DFT results

compound  symmetry  case  method  remark  result
a shorted capacitor of polar (Pca21) Hf0.5Zr0.5O2 (001) between Mo(110) electrodes  -  8 cation planes thick, ordered alloy, bcc Mo strained to fit the film, abrupt single-domain model, polarization counted from cubic fluorite, with 1 O added for each outermost cation at its top interface, polarized away from the top interface  HSE06 band edges on the r2SCAN+rVV10 line-up  this method missed its lab check  electron barrier (interface that the polarization points away from) 2.37 eV; electron barrier (interface that the polarization points toward) 1.81 eV; hole barrier (interface that the polarization points away from) 3.38 eV; hole barrier (interface that the polarization points toward) 3.94 eV
polar o-HfO2 with 3.12% of the cations replaced by Sr and 1.56% of the O sites left vacant as compensation  -  (001) film at -2% biaxial strain, one quasi-random Hf31SrO63 cell  DFT (LDA)  not checked against measurements  lattice constant a 5.089 Å; lattice constant b 4.882 Å; lattice constant c 5.093 Å
cubic Al2Lu  Fd-3m  disorder due to antisite defects, long-range order parameter 0.76, where 1 is ordered and 0 random, atoms at rest, averaged over directions  PBEsol + Kubo-Greenwood  not checked against measurements  residual resistivity 115 μΩ cm
second transition state in the aqueous cleavage of the Si-Si bond of Si(OH)3-SiH3 (a cluster model of silicon) by F⁻  -  2 further explicit waters, etchant at 1 mol/L, associative path; at this point: Si-Si breaks  ωB97M-V/SMD//B3LYP-D4  -  Si-Si Wiberg bond order (bond to the leaving group) 0.34; intrinsic atomic orbital charge on the central Si 1.86 e; intrinsic atomic orbital charge on the leaving Si -0.20 e
α-AlF3(01-12) at its fivefold site  -  reaction Al(NH3)* + NH3(g) → Al(NH3)2* at a top Al atom (originally bonded to 5 F), 1.92 nm² cell  HSE06-D3(BJ)//r2SCAN+rVV10  not checked against measurements; a state may be metastable  reaction energy of the ligand's uptake 0.43 eV
amorphous phase of In-Ga-Zn-O with 3:1:2 cation stoichiometry  -  In atom (bonded to 5 O; to 6 O without the defect; 2.60 Å from the defect) at an O vacancy (charge +2; the missing O was bonded to 1 In, 1 Ga and 2 Zn; nearest metals Zn at 2.0 Å, Zn at 2.3 Å, In at 2.6 Å, Ga at 2.6 Å and In at 3.3 Å)  LAK on r2SCAN geometries  such values missed their lab check, which had only other elements; a learned potential made the glass  quadrupole coupling C_Q of ¹¹⁵In 328 MHz
atomic O adsorbed on bare TiN(111), ending in Ti  -  coverage 1.08 per nm²  vdW-DF2  -  shortest bond from adsorbate O to surface Ti 2.00 Å
amorphous ZrSiO4  -  reaction Si-O + H2O → Si-OH + H-O of one molecule with one Si-O bond, at one 1.64 Å bond picked as typical, with the attacked Si bonded to 4 O, and the leaving O to 1 Si and 2 Zr at angles of 113° and 132° to the bond  PBE0-D3(BJ) on r2SCAN+rVV10 geometries  not checked against measurements; a learned potential made the glass; other bonds change too; the search is unsure in glasses with a metal  energy of the molecule beside the bond before it reacts (relative to the free gas and the empty glass) -0.93 eV